First-principles data

Ge(111):H (1 H per top Ge), etch step (*Ge)SiF3 + HF(g) + H2O(g) → *GeH + H2O(g) + SiF4(g) (HF breaking the last Si-Ge back bond, with H2O as the proton's relay), 1.25 nm² cell by RPBE//r2SCAN+rVV10 (remark: not checked against measurements) → E(slab with both reactants co-adsorbed) − E(slab) − ΣE(isolated molecules) -0.20 eV
β-Si3N4(0001) with 6.0 NH2 and 6.0 NH per nm², etch step (*N)2(*NH)SiBr + HF(g) + H2O(g) → (*N)2SiBrF···*NH2 + H2O(g) (HF adding across the Si-N back bond (to *NH), with H2O as the proton's relay), 1.50 nm² cell by RPBE//r2SCAN+rVV10 (remark: not checked against measurements; a proton is already shared or passed in the adsorbed state) → E(slab with both reactants co-adsorbed) − E(slab) − ΣE(isolated molecules) -0.75 eV
amorphous SiO2 (4.1 OH/nm²), etch step (*O)3Si(OH) + HF(g) + HF(g) → (*O)3SiF + HF(g) + H2O(g) (HF replacing OH, with a second HF as the proton's relay), at a site where one Si atom starts bonded to O at 1.59, O at 1.61, O at 1.64, O at 1.65 Å, 1.45 nm² cell by HSE06-D3(BJ)//r2SCAN+rVV10 (remark: not checked against measurements; one patch of a glass that a learned potential made; one site of one small amorphous model; the surface is metastable, as it has a lower form) → initial-state coadsorption energy E_coads for both molecules (negative values indicate binding) -1.36 eV, reaction energy ΔE = E(separated products) − E(separated reactants) -0.07 eV, reaction energy from the separated reactants to the separated products, at the best site found -0.24 eV, ΔE_rxn (separated reactants → adsorbed products, before desorption) -0.80 eV, ΔE_des for both gaseous products 0.74 eV